First-principles data

HSE06 run on chalcopyrite zinc germanium phosphide, (110)-plane biaxial strain: -1.5% finished: computed direct gap Eg,dir = 1.877 eV, hole conductivity effective mass (directional harmonic mean) = 0.248 m0, energy relative to the unstrained structure = 5.239 meV per atom, half-trace of the in-plane stress tensor (compression negative) = -2.817 GPa [experimental value: unstrained ZnGeP2 (I-42d): smallest direct gap 2.34 eV (300 K, reflectance spectra), hole mass 0.5 m_e (260 to 430 K, transport)]
rSCAN run on Ge3TeSeS4, sheet, lattice fixed to that of Sn3TeSeS4 (remark: doubtful) finished: hole conductivity effective mass (directional harmonic mean) = 5.151 m0
HSE06+D3(BJ) run on arsenic monosulfide (AsS) in C2/c (remark: doubtful: it includes the strain energy of another functional's geometry) finished: E_f = -0.2 eV atom⁻¹ [experimental value: formation enthalpy -31 kJ/mol (β, 298.15 K)]
PBEsol run on BaInVF6 in P3m1, spin spiral, turn angle 120° finished: maximum site-projected spin moment = 1.472 μB, energy relative to the ferromagnetically initialized solution = 0.377 meV per V atom
MACE-MPA-0 (machine-learned potential) run on InPd2SnBi in C2/m finished: cell volume per atom = 23 Å^3/atom
WC run on Cs2AgCl in Cmcm (remark: doubtful: it includes the strain energy of another functional's geometry) finished: E_f = -0.9 eV atom⁻¹
vdW-DF3-opt2 run on TiZr2Cu in P4mm, on the lattice of TiMo2Cu finished: N(E) within ~0.2 eV of EF = 1.060 states/eV per atom, average vF = 3.138 10⁵ m/s
LDA run on Y3Sc3C2 in C2 finished: N(E) within ~0.2 eV of EF = 1.226 states/eV per atom
PET-OMat-S (machine-learned potential) run on V6CoSi7 in P4/mmm finished: E_f = -0.3 eV atom⁻¹
HSE06 run on elpasolite Cs2LiLaI6 finished: computed direct gap Eg,dir = 4.139 eV
HSE06 run on K3TaSeTe3 in R3m finished: computed direct gap Eg,dir = 2.065 eV, hole conductivity effective mass (directional harmonic mean) = 0.705 m0
LDA run on VAl4 in Im-3m finished: computed electronic band gap = 0.0 eV
PBEsol run on La2MoO6 in I-42m, under 6 GPa finished: median energy of optical excitations = 7.699 eV
PBEsol run on Cs2Li4ReO6 in P-3m1 finished: N(E) within ~0.4 eV of EF = 0.343 states/eV per atom, spin polarization P close to the Fermi level = 56.26 %, polycrystalline shear modulus in the Voigt-Reuss-Hill approximation = 34.53 GPa, E_Hill = 87.00 GPa, stiffness matrix element C11 = 123.6 GPa, stiffness matrix element C12 = 40.88 GPa
HSE06 run on Ba2Fe2OSe2H2 in I4/mmm finished: E_f = -1.2 eV atom⁻¹
r2SCAN run on Mn2IrCo2PdGa2 in P-4m2, under 2 GPa finished: total magnetic moment per atom = 1.2 μB per atom
PET-OMat-S (machine-learned potential) run on TaZr2TiN2 in Amm2 finished: cell volume per atom = 15 Å^3/atom
r2SCAN+D3(BJ) run on HfPt2Se6 in C2/m (remark: doubtful) finished: k (589 nm) = 1.645
HSE06 run on Lu9Al3SO2 in P-3m1 finished: N(E) within ~0.4 eV of EF = 0.600 states/eV per atom, polycrystalline shear modulus in the Voigt-Reuss-Hill approximation = 34.80 GPa, E_Hill = 91.69 GPa, stiffness matrix element C11 = 128.3 GPa, stiffness matrix element C12 = 60.03 GPa, stiffness matrix element C13 = 62.40 GPa
v2-sregTM run on VHfTaTe6 in R3 finished: N(E) within ~0.2 eV of EF = 0.460 states/eV per atom, spin polarization P close to the Fermi level = 22.77 %, maximum site-projected spin moment = 1.744 μB
PET-OMAD-S+D3(BJ) (machine-learned potential) run on In7P2As4Sb in R3m finished: polycrystalline shear modulus in the Voigt-Reuss-Hill approximation = 23.69 GPa, E_Hill = 62.59 GPa, stiffness matrix element C11 = 94.63 GPa, stiffness matrix element C12 = 42.47 GPa, stiffness matrix element C13 = 36.16 GPa, stiffness matrix element C33 = 106.2 GPa
rev-vdW-DF2 run on NaOsOBr4 in C2/m finished: E_f = -1.0 eV atom⁻¹
LDA run on GeSb2Te4, sheet, -2% uniaxial strain along a shortest lattice vector (remark: doubtful) finished: electron affinity = 4.8 eV
HSE06 run on PbAg2GeS3Se in P21 finished: mass density = 5.747 g/cc, average nearest-neighbour interatomic distance = 2.386 Å, a-axis lattice constant = 7.047 Å, unit cell dimension b = 6.880 Å, c lattice constant = 8.009 Å, interaxial angle β in the conventional cell = 93.30 degrees